formula	symmetry	functional	cell volume per atom [Å3/atom]
NaCuGa2O4	P-6m2	mBEEF	11.7